Computed values

organosilicate glass (SiCOH) with CH3/Si = 2/3 (Si27C18O45H54 model), reaction Si-O + H2 → Si-H + H-O of one molecule with one Si-O bond, for one 1.64 Å Si–O bond selected for low transition-state energy, attacked Si coordinated by 3 O and 1 C, leaving O by 2 Si, Si–O–Si angle 127°
functional: r2SCAN+rVV10
remark: this method missed its lab check on reaction energies; the glass is a bond-switching model
ΔrG at 25 °C and gas partial pressures of 1 bar each: 1.58 eV
ΔrG at 400 °C and gas partial pressures of 1 bar each: 2.02 eV
ΔrG at 900 °C and gas partial pressures of 1 bar each: 2.61 eV

low-k organosilicate glass (SiCOH) with a 1:3 CH3:Si ratio (Si30C10O55H30 supercell), reaction Si-O + H2 → Si-H + H-O of one molecule with one Si-O bond, for one 1.62 Å Si–O bond chosen for its low-energy transition state, attacked Si coordinated by 4 O, leaving O by 2 Si, Si–O–Si angle 122°
functional: r2SCAN+rVV10
remark: this method missed its lab check on reaction energies; the glass is a bond-switching model
ΔrG at 25 °C and gas partial pressures of 1 bar each: 1.45 eV
ΔrG at 400 °C and gas partial pressures of 1 bar each: 1.91 eV
ΔrG at 900 °C and gas partial pressures of 1 bar each: 2.53 eV

amorphous SiOCN containing 11 atomic percent hydrogen (modeled as Si40O40N18C10H14), reaction Si-C + NH3 → Si-NH2 + H-C of one molecule with one Si-C bond, at one 1.89 Å bond picked for a low transition state, with the attacked Si bonded to 2 O, 1 N and 1 C, and the leaving C to 2 H and 2 Si at angles of 101°, 111° and 118° to the bond
functional: r2SCAN+rVV10
remark: this method missed its lab check on reaction energies; the glass is a bond-switching model
ΔrG at 25 °C and gas partial pressures of 1 bar each: -0.47 eV
ΔrG at 400 °C and gas partial pressures of 1 bar each: 0.13 eV
ΔrG at 900 °C and gas partial pressures of 1 bar each: 0.89 eV

hydrogenated amorphous silicon carbide (SiC:H) with 42% H (modelled as Si40C44H60), reaction Si-C + HF → Si-F + H-C of one molecule with one Si-C bond, at one 1.91 Å bond picked for a low product, with the attacked Si bonded to 1 H and 3 C, and the leaving C to 1 H and 3 Si at angles of 101°, 103° and 131° to the bond
functional: r2SCAN+rVV10
remark: this method missed its lab check on reaction energies; the glass is a bond-switching model
ΔrG at 25 °C and gas partial pressures of 1 bar each: -1.61 eV
ΔrG at 400 °C and gas partial pressures of 1 bar each: -1.04 eV
ΔrG at 900 °C and gas partial pressures of 1 bar each: -0.28 eV

borophosphosilicate glass (Si28B6P4O75, B:P:Si = 3:2:14), reaction P=O + NH3 → P(NH2)-OH of one molecule with one P=O bond, one typical 1.45 Å bond, attacked P center with r_P–O = 1.45/1.57/1.57/1.60 Å, O of P=O coordinated by 1 P
functional: r2SCAN+rVV10
remark: this method missed its lab check on reaction energies; the glass is a bond-switching model
ΔrG at 25 °C and gas partial pressures of 1 bar each: 1.28 eV
ΔrG at 400 °C and gas partial pressures of 1 bar each: 1.93 eV
ΔrG at 900 °C and gas partial pressures of 1 bar each: 2.75 eV

non-crystalline Si2N2O, reaction Si-N + H2O → Si-OH + H-N of one molecule with one Si-N bond, single reaction site picked for a low TS: breaking bond 1.88 Å, first shell of attacked Si 4 N, first shell of leaving N 3 Si, angles to the bond at leaving atom 89° and 156°
functional: r2SCAN+rVV10
remark: this method missed its lab check on reaction energies; a learned potential made the glass
ΔrG at 25 °C and gas partial pressures of 1 bar each: -0.77 eV
ΔrG at 400 °C and gas partial pressures of 1 bar each: -0.13 eV
ΔrG at 900 °C and gas partial pressures of 1 bar each: 0.70 eV

amorphous In2O3, reaction In-O + HF → In-F + H-O of one molecule with one In-O bond, at one 2.24 Å bond picked for a low transition state, with the attacked In bonded to 5 O, and the leaving O to 4 In at angles of 97°, 101° and 135° to the bond
functional: r2SCAN+rVV10
remark: this method missed its lab check on reaction energies; a learned potential made the glass; other bonds change too; the search is unsure in glasses with a metal; the molecule falls apart with no barrier
ΔrG at 25 °C and gas partial pressures of 1 bar each: -0.24 eV
ΔrG at 400 °C and gas partial pressures of 1 bar each: 0.36 eV
ΔrG at 900 °C and gas partial pressures of 1 bar each: 1.13 eV

hydrogenated amorphous silicon carbonitride (SiCN:H) with 39% H (modelled as Si36N22C28H54), reaction Si-CH3 + H2S → Si-SH + CH4 of one molecule with one Si-CH3 bond, at one 1.87 Å bond picked for a low product, with the attacked Si bonded to 2 N and 2 C, and the leaving C to 3 H and 1 Si at angles of 109°, 110° and 114° to the bond
functional: r2SCAN+rVV10
remark: this method missed its lab check on reaction energies; the glass is a bond-switching model
free energy change of the reaction at 25 °C with the by-product evolved as gas and every gaseous species at 1 bar: -0.92 eV
free energy change of the reaction at 400 °C with the by-product evolved as gas and every gaseous species at 1 bar: -0.85 eV
free energy change of the reaction at 900 °C with the by-product evolved as gas and every gaseous species at 1 bar: -0.75 eV

amorphous SiO2 with one OH group per six Si atoms (Si36O75H6 model), reaction Si-OH + HCl → Si-Cl + H2O of one molecule with one Si-OH bond, one typical bond, r(Si–O) = 1.62 Å, CN(attacked Si) = 4 O, CN(leaving O) = 1 H + 1 Si, θ at O = 122° relative to the bond
functional: r2SCAN+rVV10
remark: this method missed its lab check on reaction energies; the glass is a bond-switching model
free energy change of the reaction at 25 °C with the by-product evolved as gas and every gaseous species at 1 bar: 0.40 eV
free energy change of the reaction at 400 °C with the by-product evolved as gas and every gaseous species at 1 bar: 0.38 eV
free energy change of the reaction at 900 °C with the by-product evolved as gas and every gaseous species at 1 bar: 0.37 eV

fluorinated silica glass (SiOF) at 7 at.% F (simulated as Si36F8O68), reaction Si-O + H2 → Si-H + H-O of one molecule with one Si-O bond, for one 1.62 Å bond between the attacked Si (bound to 1 F, 3 O) and the leaving O (bound to 2 Si, bond angle 135°), selected for a low-energy transition state
functional: r2SCAN+rVV10
remark: this method missed its lab check on reaction energies; the glass is a bond-switching model
ΔrG at 25 °C and gas partial pressures of 1 bar each: 1.32 eV
ΔrG at 400 °C and gas partial pressures of 1 bar each: 1.78 eV
ΔrG at 900 °C and gas partial pressures of 1 bar each: 2.38 eV

low-k organosilicate glass (SiCOH) with a 1:1 CH3:Si ratio (Si22C22O33H66 supercell), reaction Si-O + H2O → Si-OH + H-O of one molecule with one Si-O bond, at one 1.65 Å bond selected for low transition-state and product energies, attacked Si coordinated by 3 O and 1 C, leaving O by 2 Si, Si–O–Si angle 128°
functional: r2SCAN+rVV10
remark: this method missed its lab check on reaction energies; the glass is a bond-switching model
ΔrG at 25 °C and gas partial pressures of 1 bar each: -0.04 eV
ΔrG at 400 °C and gas partial pressures of 1 bar each: 0.56 eV
ΔrG at 900 °C and gas partial pressures of 1 bar each: 1.32 eV

hydrogenated amorphous silicon, with 10% H (modelled as H12Si108), reaction Si-H + H2O → Si-OH + H2 of one molecule with one Si-H bond, at one 1.5 Å bond picked for a low product, with the attacked Si bonded to 1 H and 3 Si, and the leaving H to 1 Si
functional: r2SCAN+rVV10
remark: this method missed its lab check on reaction energies; a learned potential made the glass; some cells of the glass have a lower form
free energy change of the reaction at 25 °C with the by-product evolved as gas and every gaseous species at 1 bar: -0.74 eV
free energy change of the reaction at 400 °C with the by-product evolved as gas and every gaseous species at 1 bar: -0.67 eV
free energy change of the reaction at 900 °C with the by-product evolved as gas and every gaseous species at 1 bar: -0.61 eV

amorphous Si3N4, reaction Si-N + HF → Si-F + H-N of one molecule with one Si-N bond, at one 1.78 Å bond picked for a low transition state, with the attacked Si bonded to 4 N, and the leaving N to 3 Si at angles of 116° and 125° to the bond
functional: r2SCAN+rVV10
remark: this method missed its lab check on reaction energies; a learned potential made the glass; the attacked bond doesn't fully break
ΔrG at 25 °C and gas partial pressures of 1 bar each: 0.13 eV
ΔrG at 400 °C and gas partial pressures of 1 bar each: 0.72 eV
ΔrG at 900 °C and gas partial pressures of 1 bar each: 1.50 eV

non-crystalline MgSiO3, reaction Mg-O + H2O → Mg-OH + H-O of one molecule with one Mg-O bond, single representative site, r(Mg–O) = 1.99 Å, 5 O on the attacked Mg, 1 Si + 2 Mg on the leaving O, angles to the bond 121°/145°
functional: r2SCAN+rVV10
remark: this method missed its lab check on reaction energies; a learned potential made the glass; other bonds change too; the search is unsure in glasses with a metal; the attacked bond doesn't fully break; the product is barely a minimum
ΔrG at 25 °C and gas partial pressures of 1 bar each: 1.01 eV
ΔrG at 400 °C and gas partial pressures of 1 bar each: 1.64 eV
ΔrG at 900 °C and gas partial pressures of 1 bar each: 2.43 eV

non-crystalline Ta2O5, reaction Ta-O + HF → Ta-F + H-O of one molecule with one Ta-O bond, single reaction site picked for a low TS: breaking bond 2.01 Å, first shell of attacked Ta 5 O, first shell of leaving O 3 Ta, angles to the bond at leaving atom 100° and 141°
functional: r2SCAN+rVV10
remark: this method missed its lab check on reaction energies; a learned potential made the glass; the search is unsure in glasses with a metal; the attacked bond doesn't fully break
ΔrG at 25 °C and gas partial pressures of 1 bar each: -0.15 eV
ΔrG at 400 °C and gas partial pressures of 1 bar each: 0.42 eV
ΔrG at 900 °C and gas partial pressures of 1 bar each: 1.16 eV

Si-rich hydrogenated amorphous silicon nitride (a-SiN:H, 13 at.% H, Si52N56H16 supercell), reaction Si-H + HF → Si-F + H2 of one molecule with one Si-H bond, attack at Si bearing 1 H and 3 N, leaving H attached to 1 Si, one 1.48 Å bond chosen as representative
functional: r2SCAN+rVV10
remark: this method missed its lab check on reaction energies; the glass is a bond-switching model
free energy change of the reaction at 25 °C with the by-product evolved as gas and every gaseous species at 1 bar: -1.55 eV
free energy change of the reaction at 400 °C with the by-product evolved as gas and every gaseous species at 1 bar: -1.47 eV
free energy change of the reaction at 900 °C with the by-product evolved as gas and every gaseous species at 1 bar: -1.39 eV

SiOₓ glass (x = 1.75, simulated as Si40O70), reaction Si-O + H2O → Si-OH + H-O of one molecule with one Si-O bond, for one representative 1.63 Å Si–O bond, attacked Si coordinated by 4 O, leaving O by 2 Si, Si–O–Si angle 139°
functional: r2SCAN+rVV10
remark: this method missed its lab check on reaction energies; the glass is a bond-switching model; other bonds change too
ΔrG at 25 °C and gas partial pressures of 1 bar each: 1.24 eV
ΔrG at 400 °C and gas partial pressures of 1 bar each: 1.88 eV
ΔrG at 900 °C and gas partial pressures of 1 bar each: 2.71 eV

Si42C10O64 model of amorphous silicon oxycarbide containing 9 at.% carbon and no hydrogen, reaction Si-C + NH3 → Si-NH2 + H-C of one molecule with one Si-C bond, at one 1.94 Å Si–C bond selected for a low transition-state energy, attacked Si coordinated by 3 O and 1 C, leaving C by 4 Si at 106°, 110° and 114° to that bond
functional: r2SCAN+rVV10
remark: this method missed its lab check on reaction energies; the glass is a bond-switching model
ΔrG at 25 °C and gas partial pressures of 1 bar each: -0.18 eV
ΔrG at 400 °C and gas partial pressures of 1 bar each: 0.44 eV
ΔrG at 900 °C and gas partial pressures of 1 bar each: 1.23 eV

amorphous Zr2Al2O7, reaction Al-O + NH3 → Al-NH2 + H-O of one molecule with one Al-O bond, at one 1.79 Å bond picked for a low product, with the attacked Al bonded to 4 O, and the leaving O to 2 Al and 1 Zr at angles of 112° and 135° to the bond
functional: r2SCAN+rVV10
remark: this method missed its lab check on reaction energies; a learned potential made the glass; other bonds change too; the search is unsure in glasses with a metal; the attacked bond doesn't fully break
ΔrG at 25 °C and gas partial pressures of 1 bar each: 0.76 eV
ΔrG at 400 °C and gas partial pressures of 1 bar each: 1.43 eV
ΔrG at 900 °C and gas partial pressures of 1 bar each: 2.30 eV

organosilicate glass (SiCOH) with CH2 as a quarter of its bridges (modelled as Si32C16O48H32), reaction Si-O + H2 → Si-H + H-O of one molecule with one Si-O bond, at one 1.62 Å bond picked as typical, with the attacked Si bonded to 3 O and 1 C, and the leaving O to 2 Si at an angle of 138° to the bond
functional: r2SCAN+rVV10
remark: this method missed its lab check on reaction energies; the glass is a bond-switching model
ΔrG at 25 °C and gas partial pressures of 1 bar each: 2.54 eV
ΔrG at 400 °C and gas partial pressures of 1 bar each: 3.03 eV
ΔrG at 900 °C and gas partial pressures of 1 bar each: 3.69 eV

amorphous SiCN:H dielectric whose H atomic fraction is 21% (represented by Si46N32C26H28), reaction Si-C + NH3 → Si-NH2 + H-C of one molecule with one Si-C bond, representative scissile bond of 1.9 Å, attacked Si center bearing 2 N and 2 C, departing C bearing 2 H and 2 Si, angled 107°, 110° and 112° from that bond
functional: r2SCAN+rVV10
remark: this method missed its lab check on reaction energies; the glass is a bond-switching model; this glass's gap and easiest reactions may be those of defects
ΔrG at 25 °C and gas partial pressures of 1 bar each: 1.06 eV
ΔrG at 400 °C and gas partial pressures of 1 bar each: 1.71 eV
ΔrG at 900 °C and gas partial pressures of 1 bar each: 2.54 eV

non-crystalline Si4O5N2, reaction Si-N + HF → Si-F + H-N of one molecule with one Si-N bond, for one typical Si–N bond of length 1.71 Å, Si bound to 1 O and 3 N, departing N bound to 3 Si, Si–N–Si angles of 113° and 119° to this bond
functional: r2SCAN+rVV10
remark: this method missed its lab check on reaction energies; a learned potential made the glass; the attacked bond doesn't fully break
ΔrG at 25 °C and gas partial pressures of 1 bar each: 0.85 eV
ΔrG at 400 °C and gas partial pressures of 1 bar each: 1.45 eV
ΔrG at 900 °C and gas partial pressures of 1 bar each: 2.23 eV

amorphous SiBCN containing 8 atomic percent hydrogen (modeled as Si28B24N54C8H10), reaction Si-C + NH3 → Si-NH2 + H-C of one molecule with one Si-C bond, representative scissile bond of 1.81 Å, attacked Si center bearing 2 N and 2 C, departing C bearing 2 B and 2 Si, angled 81°, 104° and 132° from that bond
functional: r2SCAN+rVV10
remark: this method missed its lab check on reaction energies; the glass is a bond-switching model; other bonds change too; this glass's gap and easiest reactions may be those of defects; the attacked bond doesn't fully break
ΔrG at 25 °C and gas partial pressures of 1 bar each: 3.44 eV
ΔrG at 400 °C and gas partial pressures of 1 bar each: 4.06 eV
ΔrG at 900 °C and gas partial pressures of 1 bar each: 4.85 eV

non-crystalline InGaZnO4, reaction Ga-O + H2 → Ga-H + H-O of one molecule with one Ga-O bond, at one 1.86 Å bond picked as typical, with the attacked Ga bonded to 4 O, and the leaving O to 2 Ga, 1 Zn and 1 In at angles of 83°, 98° and 116° to the bond
functional: r2SCAN+rVV10
remark: this method missed its lab check on reaction energies; a learned potential made the glass; other bonds change too; the search is unsure in glasses with a metal; reducing the cations instead may be far more favourable; the attacked bond doesn't fully break
ΔrG at 25 °C and gas partial pressures of 1 bar each: 1.13 eV
ΔrG at 400 °C and gas partial pressures of 1 bar each: 1.62 eV
ΔrG at 900 °C and gas partial pressures of 1 bar each: 2.28 eV